W2Se3S, sheet, uniaxial ε = +1% along the shortest lattice translation by DFT (PBE) => ionisation energy 5.22 eV
Hf3Ti2O10 (I4/mmm) by rSCAN => electron effective mass 2.14 m₀